RPBE ΔSCF on r²SCAN+rVV10 geometries gives a surface Co atom (bonded to 9 Co, and to N of the adsorbate; 0.2 Å above the adsorbate-free surface's top heavy atom; one of 2 alike) beside the adsorbed product of the step SiMe3* → SiMe2* + Me* (earlier: SiMe3(NMe2) dissociates at its bond to NMe2) on clean Co(0001) surface (surface coverage 1.19 nm⁻²) (remark: its lab check passed, but had no case like this; its calibration, in a metal, may not carry over; the product may have lower forms; about the mean of a spin-split line) a Co 2p3/2 BE (vs. EF, one-point calibration to experiment) of 778.19 eV.